Computed values

SiN(CH$_{3}$)$_{2}$* + H* → HN(CH$_{3}$)$_{2}$* + Si* on the silicon-terminated (112) surface of tetragonal MoSi$_{2}$ by rev-vdW-DF2 (remark: not checked against measurements) -> reaction energy at infinite separation of the adsorbed species -0.07 eV
vacant N site near the interface of SiO$_{2}$ on Si$_{3}$N$_{4}$, 3.1 Å into the amorphous Si3N4 from interface 1, at a site bonded to 3 Si by HSE06 (remark: one site in one model; a metastable level; the glass itself may hold the carrier; this method missed its lab check) -> (+2/+1) charge transition level above the a-SiO$_{2}$ VBM 2.63 eV, depth of the (+2/+1) defect level below the conduction band edge of amorphous SiO$_{2}$ 4.84 eV
wurtzite gallium mononitride (space group P6$_{3}$mc, #186), Ni replacing Ga, charge -1, spin 1, about C1 symmetry, nucleus: Ga with 4 N at 1.91 to 1.96 Å, 3.13 Å from the atom with the most spin by PBEsol on HSE06 geometries -> ⁶⁹Ga quadrupole coupling constant -9.64 MHz, integrated spin magnetization in the atom's Voronoi volume 0.004 electrons
RhAl (rhodium aluminide) (space group Pm$\bar{3}$m, #221), 0.2 at.% excess Al by RPBE + dilute-defect thermodynamics (remark: the same calculation in r2SCAN missed its lab check on diffusion in compounds; a lower path may exist) -> Q$_{eff}$ (300 °C, Al interstitial, formation + migration) 6.60 eV
the gas-phase dissociation TiCl(OMe)3⁺ → TiCl(OMe)2 + OCH3⁺ (rearranged) by ωB97M-V//ωB97X-D3(BJ) (remark: not checked against measurements) -> reaction energy for dissociation at 0 K 1.60 eV
the gas-phase reaction Al(CH3CH(CH3)O)(CH3)2 + Si(NH2)(OSiH3)3 → Al(NHSi(OSiH3)3)(CH3CH(CH3)O)(CH3) + CH4, second reactant: a molecular model of an amino group on oxide; surface modeled: silicon oxynitride by PW6B95-D3(BJ)//ωB97X-D3(BJ) (remark: not checked against measurements; the new group bends back onto the metal, which a surface may not allow) -> enthalpy change of the reaction at 298 K -145.5 kJ mol⁻¹
La-Pt-Ga compound LaPtGa (space group Pnma, #62), r2SCAN structure, axes b < a < c by r2SCAN + SOC -> ρλ along the a axis at constant λ 24.6 ×10⁻¹⁶ Ω m², product of bulk resistivity and electron mean free path for current along b, with constant mean free path 22.2 ×10⁻¹⁶ Ω m², resistivity–mean free path product for transport along c, constant-λ approximation 34.1 ×10⁻¹⁶ Ω m², ρ·λ (constant-MFP model, with ρ taken as 3/Tr σ) 26.1 ×10⁻¹⁶ Ω m²
amorphous In-Ga oxide (In:Ga = 1:2), O atom (of those within 4 Å) whose 1s level changes most at an O vacancy (charge +2) by HSE06 ΔSCF on r2SCAN geometries (remark: not checked against measurements; a learned potential made the glass; without the cell's charged background, about 0.2 eV higher per unit of positive charge; some sites include a lasting rearrangement of the glass) -> O 1s core-level shift (CLS) averaged over 8 sites and referenced to the mean O binding energy in the defect-free film 0.49 eV, O 1s core-level binding energy shift relative to the O average in the defect-free film (minimum over 8 sites) -0.51 eV, XPS binding-energy shift of O 1s from the oxygen average in the defect-free film (highest value among 8 sites) 1.15 eV, O 1s core-level binding energy shift relative to the O average in the defect-free film, averaged over the 3 sites bonded to 2 In and 2 Ga 0.49 eV, O 1s core-level binding energy shift relative to the O average in the defect-free film, averaged over the 3 sites bonded to 1 In and 2 Ga 0.60 eV